1. Cu2CdGeTe2Se2 in C2: r2SCAN meta-GGA rigidity modulus 24 GPa, modulus of elasticity in tension 62 GPa
2. Ca₈Ti₇GeO₂₄ in I4/m, #87: HSE06 hybrid DFT total magnetic moment per atom 0.00 μ_B/atom
3. Bi₇PtSb₂₄Se₄₈ in P1, #1: r²SCAN+rVV10 rigidity modulus 9 GPa, modulus of elasticity in tension 25 GPa
4. Hf15ReO32 in P1: r2SCAN meta-GGA volume 11.5 Å³ per atom
5. Cd4Se3S in Pmn21, interstitial Li: a hydrogen-like model (on r²SCAN's band mass) (remark: a hydrogen-like estimate) donor ionisation energy (EC − ED) 0.02 eV, trap depth of the deepest defect level, relative to the nearest band edge 0.02 eV
6. Sc₄CSb₂ (001) surface in I4/mmm, #139: r²SCAN+rVV10 surface energy σ 0.75 J m-2
7. inverse perovskite Sr₃PbO (211) surface: r²SCAN+rVV10 work function Φ 2.30 eV
8. Sr2Ca2P2O in I4/mmm, (110) surface: r²SCAN+rVV10 surface energy σ 0.91 J m-2